Computed values

- GeO2 [P63/mmc]: DFT-PBEsol electron effective mass 0.30 m_e
- scheelite WSrO4, +1.5% uniaxial strain along [110]: DFT-r2SCAN (remark: doubtful) electron effective mass 2.96 m_e
- CaPbTl2Se2Br2 [R3m], +3.6% shear strain between [0001] and [11-20]: optB88-vdW (remark: doubtful) electron effective mass 0.53 m_e
- CrAgP2S6 [P2/c], +2.4% uniaxial strain along [001], other dimensions held: rev-vdW-DF2 (remark: not the ground state) electron effective mass 1.50 m_e
- TiAl2BaO6 [R32]: DFT (LDA) electron effective mass 0.97 m_e
- Mg4HgPbSe4Te2 [Cm], +3% biaxial strain in the (010) plane, other dimensions held: DFT-PBEsol electron effective mass 0.22 m_e
- CoRbO2 [P6_3/mmc]: DFT-r2SCAN electron effective mass 1.50 m_e
- TlCuTiS3 [P21/m]: DFT-r2SCAN electron effective mass 1.24 m_e